r²SCAN+rVV10 run on monolayer MoS2 on a polar monolayer of α-In2Se3, √7×√7 on 2×2 cells, rotated by 19°, the polar layer strained to fit, the polar layer's dipole away from MoS2, which lies on its sixfold side (remark: not checked against measurements) finished: valence band maximum relative to the vacuum above (at 0.31 of the way from Γ to K in the supercell's folded zone) = -6.152 eV, share of the valence band maximum on layer 1 from the bottom = 12 %, share of the valence band maximum on layer 2 from the bottom = 88 %, conduction band minimum relative to the vacuum above (at Γ in the supercell's folded zone) = -5.702 eV, share of the conduction band minimum on layer 1 from the bottom = 82 %, share of the conduction band minimum on layer 2 from the bottom = 18 %
optB86b-vdW run on heterostructure of monolayer SnSe2 on polar monolayer CuInP2Se6, SnSe2(√3×√3)/polar layer(1×1), interlayer twist 30°, polar layer strained to commensurability, its Cu-free face at the interface, its dipole away from the interface (remark: not checked against measurements) finished: valence band maximum relative to the vacuum above = -6.114 eV, conduction band minimum relative to the vacuum above = -5.464 eV